Simulation summary

r2SCAN gives Cl on O's site in amorphous In-Ga oxide (In:Ga = 2:1) (at an O site originally bonded to Ga at 1.86 Å, Ga at 1.94 Å, In at 2.26 Å, Fermi level at the conduction band minimum, against ½Cl2 and ½O2) (remark: a learned potential made the glass; not checked against measurements; one site in one model; includes a lasting rearrangement of the glass) a defect formation energy, q = -1 of 4.33 eV.

rev-vdW-DF2 gives MoBr2 adsorbed on Mo(110) precovered with 23.2 B per nm² (1.12 nm² cell) (remark: this method missed its lab check on clean surfaces) a formation energy E_f with respect to solid molybdenum and gaseous HBr and H2 of -3.76 eV and a change in adsorption energy relative to the clean surface (positive = weaker binding) of -0.54 eV.

RPBE//rev-vdW-DF2 gives Al(Me-amd)(C2H5) adsorbed on Al-terminated θ-CuAl2(001) (Me-amd: N,N'-dimethylacetamidinate) (remark: the same calculation in rev-vdW-DF2 missed its lab check) an E_f (vs. Al(s), CH4(g), NH3(g), H2(g)) of 5.83 eV.

RPBE//rev-vdW-DF2 gives B2 on Ir(211) (remark: the same calculation in rev-vdW-DF2 missed its lab check) a formation energy with BH3(g) and H2(g) as reference states of -2.66 eV.

optB88-vdW//rev-vdW-DF2 predicts that CCC(CH3)CO on Ru(10-15) (remark: the same calculation in rev-vdW-DF2 missed its lab check) has a formation energy w.r.t. CH4(g) + H2O(g) + H2(g) of 4.41 eV.

HSE06 gives near-interfacial V_O in an amorphous Al2O3/SiO2 bilayer, both layers amorphous (2.1 Å into the amorphous Al2O3 from interface 2, site bonded to 3 Al, E_F at the VBM of amorphous Al2O3, vs. O2 molecules) (remark: one site in one model; includes a wider rearrangement of the stack; not converged with the cell's size; a lower structure may be missing; not checked against measurements) a formation energy (q = +2) of -0.68 eV.

HSE06 gives N on O's site in amorphous In-Ga-Zn oxide (In:Ga:Zn = 2:1:2) (at an O site originally bonded to Zn at 1.93 Å, Zn at 1.93 Å, In at 2.16 Å, In at 2.22 Å, Fermi level at the conduction band minimum, against ½N2 and ½O2) (remark: a learned potential made the glass; not checked against measurements, and a related check on crystals missed; a single hole may be bound too weakly; one site in one model) a defect formation energy, q = 0 of 4.98 eV.

HISS predicts that amorphous indium zinc oxide (2:1 In:Zn) with one O replaced by F (mean over sites, Fermi level at the conduction band minimum, against ½F2 and ½O2) (remark: a learned potential made the glass; not checked against measurements; some sites trap no further electrons) has a defect formation energy, q = +1 of -1.26 eV.

HISS predicts that interstitial hydrogen near the 4H-SiC(1-100)/SiO2 interface (0.9 Å into the amorphous SiO2 from interface 1, bonded to 1 O at charge +1, bonded to 1 O at charge -1, Fermi level at the VBM of 4H-SiC, against H2 molecules) (remark: one site in one model; the H stays a proton, with its electrons on the stack's own atoms; not checked against measurements) has a formation energy (q = 0) of 0.34 eV and a formation energy (q = -1) of 2.43 eV.

HISS gives a substitutional nitrogen impurity (N_O) in amorphous InGaZnO4 prepared by melt quenching at 3 K/ps (E_F at CBM, vs. ½N2 and ½O2, original O-site coordination: 1 Zn (1.97 Å) + 3 In (2.10, 2.27, 2.45 Å)) (remark: a learned potential made the glass; not checked against measurements, and a related check on crystals missed; one site in one model) a defect formation energy, q = +1 of 6.27 eV and a defect formation energy, q = -1 of 3.66 eV.

rev-vdW-DF2 gives CHNH(ads) on PtSi(011) (b < a < c setting) with outermost Si layer (remark: this method missed its lab check) a formation energy w.r.t. CH4(g) + NH3(g) + H2(g) of 1.43 eV.

HSE06 predicts that H_i near the HfO2/SiO2/Si0.75Ge0.25(001) interface (Si0.75Ge0.25 strained to Si) (0.6 Å into the amorphous SiO2 from interface 4, the lower (001) face of Si0.75Ge0.25 against SiO2, bonded to 2 Si at charge +1, bonded to 1 Si at charge -1, Fermi level at the VBM of Si0.75Ge0.25, against H2 molecules) (remark: one site in one model; a lower state of another sort isn't counted; not checked against measurements) has a formation energy (q = 0) of 1.04 eV.

r2SCAN+rVV10//rev-vdW-DF2 predicts that CCCH2CH(O)CC adsorbed on W(110) (remark: the same calculation in rev-vdW-DF2 missed its lab check) has a formation energy w.r.t. CH4(g) + H2O(g) + H2(g) of 4.12 eV.

RPBE//rev-vdW-DF2 predicts that Rh(C2H5)(CO)2 on Rh(111) (remark: the same calculation in rev-vdW-DF2 missed its lab check) has an E_f (vs. Rh(s), CH4(g), H2O(g), H2(g)) of 4.94 eV.

r2SCAN+rVV10//rev-vdW-DF2 predicts that Ru(CH3C(O)CC(CH3)O)(acac) adsorbed on Al-terminated RuAl(100) (acac: acetylacetonate) (remark: the same calculation in rev-vdW-DF2 missed its lab check) has an E_f (vs. Ru(s), CH4(g), H2O(g), H2(g)) of 8.00 eV.

r2SCAN+rVV10//rev-vdW-DF2 predicts that the cyclo[CCHCHCHCHCH] surface species on copper (111) (remark: the same calculation in rev-vdW-DF2 missed its lab check) has a formation energy with CH4(g) and H2(g) as reference states of 7.53 eV.